{"formula": "Zn3O4", "sg": "Fd-3m, cubic", "xc": "revPBE", "near-Fermi-level density of states (DOS, window half-width ≈ 0.4 eV) [states/eV per atom]": 0.824}